DFT results

transition-state theory with Eckart tunneling on PW6B95-D3(BJ)//ωB97X-D3(BJ) gives the gas-phase reaction HF + Si(OH)(OSiH3)3 → H2O + SiF(OSiH3)3 (second reactant: a molecular model of a lone silanol; surface modeled: silica) (remark: not checked against measurements) a log10 of the rate constant in cm³ molecule⁻¹ s⁻¹ (100 °C, high-pressure limit) of -24.0, a log10 of the rate constant in cm³ molecule⁻¹ s⁻¹ (200 °C, high-pressure limit) of -22.0, a log10 of the rate constant in cm³ molecule⁻¹ s⁻¹ (300 °C, high-pressure limit) of -20.7 and a log10 of the rate constant in cm³ molecule⁻¹ s⁻¹ (400 °C, high-pressure limit) of -19.7.

ωB97M-V//ωB97X-D3(BJ) predicts that gaseous GeCl3(dmae) (name: trichloro(2-dimethylaminoethoxy)germane) has a Cl 3p share of the extra electron's orbital in the rearranged anion of 42 %, a Ge 4s share of the extra electron's orbital in the rearranged anion of 30 %, a Ge 4p share of the extra electron's orbital in the rearranged anion of 13 %, a O 2p share of the extra electron's orbital in the rearranged anion of 4 % and a root-mean-square radius of the extra electron's orbital in the rearranged anion of 2.3 Å.